{"formula": "MeSH adsorbed on Mo(110), with half a layer of O in threefold hollows (2×1)", "case": "coverage 0.89 per nm², reacted: split into CH3S (on Mo) and H (on Mo), 1 S-H bond opened", "xc": "rev-vdW-DF2", "remark": "not checked against measurements; other products may be lower", "reactive adsorption energy from the gas (negative if exothermic) [eV]": -2.10}
{"formula": "GeH4 adsorbed on bare Ta(110)", "case": "coverage 0.81 per nm², reacted: split into GeH (on Ta) and 3 × H (on Ta), 3 Ge-H bonds opened", "xc": "RPBE", "remark": "the same calculation in r2SCAN+rVV10 missed its lab check", "reactive adsorption energy from the gas (negative if exothermic) [eV]": -4.26}